Computed values

Q: What does r2SCAN give for trigonal Sc₃HfSb₂C₂ (space group P3m1, No. 156)?
A: The N(E) within ~0.2 eV of EF is 0.462 states/eV per atom.

Q: What does LDA give for cubic TaNb₃Co₄Ge₄ (space group P-43m, No. 215)?
A: The S-wave velocity of the polycrystalline material is 3.455 km/s and the elastic Debye temperature θD is 468.5 K.

Task: estimate the r2SCAN result for Cd5ZnTe4Se2 (space group Cm).
Answer: formation energy from the elements -0.62 eV per atom

Task: estimate the r2SCAN result for Li3RhO4 (space group Cmmm).
Answer: average volume per atom 8.8 Å^3/atom